{"compound": "HfO₂", "space_group": "Pca2₁", "system": "aluminum at the hafnium position complexed with scandium at the hafnium position, charge -1, spin 1/2, about C1 symmetry, nucleus: Hf with 7 O at 2.06 to 2.33 Å, 3.61 Å from the atom with the most spin", "method": "DD-PBE0 on HSE06 geometries", "remark": "this charge is never the stable one; the electron may be partly the host's own; the isotropic part lacks core polarization", "¹⁷⁷Hf Fermi contact hyperfine interaction [MHz]": -3.45, "¹⁷⁷Hf dipolar HFC A_dip (A∥ = A_iso + 2A_dip) [MHz]": 0.29}